hybrid DFT (HSE06) gives a neutral missing Hf atom (site 1 of 2) in trigonal VHfTaC3 in P3m1 (48-atom cell, from the pure elements) (remark: doubtful: it includes the strain energy of another functional's geometry) a formation energy of 6.3 eV. hybrid DFT (HSE06) predicts that a neutral K interstitial in KCuTe in P-6m2 (24-atom cell, from the pure elements) (remark: doubtful: it includes the strain energy of another functional's geometry) has a formation energy of 2.1 eV. hybrid DFT (HSE06) predicts that neutral He at an interstitial site in hexagonal Hf4GePN2 in P-6m2 (32-atom cell, from the pure elements) (remark: doubtful: it includes the strain energy of another functional's geometry) has a formation energy of 3.0 eV. SCAN+rVV10 gives a neutral missing Sb atom in monoclinic CuSnSbSe3 in P21/m (24-atom cell, from the pure elements) (remark: doubtful: it includes the strain energy of another functional's geometry) a formation energy of 0.6 eV. DFT (PBEsol) gives neutral antisite Pt on the Au sublattice (next to 8 Au and 4 Pt) in orthorhombic PtAu3 in Pmmm (32-atom cell, Pt-rich) a formation energy of 0.1 eV. hybrid DFT (HSE06) gives a neutral Zn vacancy (8-fold site) in Ca2Zn3Ga4Sn in P-4m2 (30-atom cell, from the pure elements) (remark: doubtful: it includes the strain energy of another functional's geometry) a formation energy of 0.5 eV. DFT (PBEsol) gives a neutral missing Ag atom (site 1 of 3) in monoclinic Ag5Al3 in C2/m (24-atom cell, Ag-rich) a formation energy of 0.7 eV. DFT (r2SCAN) gives a neutral Zn vacancy (site 1 of 3) in Zn6S5Se in P31m (36-atom cell, from the pure elements) a formation energy of 4.5 eV.